Calculated properties

1. Ge4Se5O3 (P1): MACE-MPA-0 (machine-learned potential) (remark: doubtful: the cell and its end members may not have kept one structure) energy of mixing ΔE$_{mix}$ (reference states: GeO$_{2}$ and GeSe$_{2}$, both in space group P41212) 79.09 meV/atom